With hybrid DFT (HSE06), we obtain for monoclinic Zr6C3O2 in C2/m an E_form of -1.66 eV atom⁻¹. With PET-OMat-S (machine-learned potential), we obtain for a neutral As-site vacancy (V_As) (site 1 of 3) in monoclinic In5AlAs3Sb3 in Pm (relative to the pure elements, supercell of 24 atoms) an E_form of 2.04 eV.